* La2AuAl7 [No. 99], Pb(Al) (site 2 of 5), sublattice concentration 1/28: PET-OMAD-S (machine-learned potential) substitution energy 0.69 eV